Computed values

r2SCAN+rVV10 run on adsorbate-free cubic-phase TaN(100) with structural distortion, surface N atom (bonded to 5 Ta, and to Mo of the adsorbate; 0.6 Å below the adsorbate-free surface's top heavy atom) beside intact adsorbed MoOCl4, coverage 0.65 per nm² (remark: the thin slab distorts; the surface is metastable, as it has a lower form; partly dissociated, with a bond stretched by over 18%; at best metastable, as a reacted form is lower) finished: shortest bond length N-Ta = 2.21 Å, longest bond length N-Ta = 2.27 Å, bond length N-Mo (to the adsorbate) = 2.22 Å